InGa3SbP3 in R3m, no. 160
functional: PBEsol+D3(BJ)-ATM
conduction-band effective mass: 0.12 m₀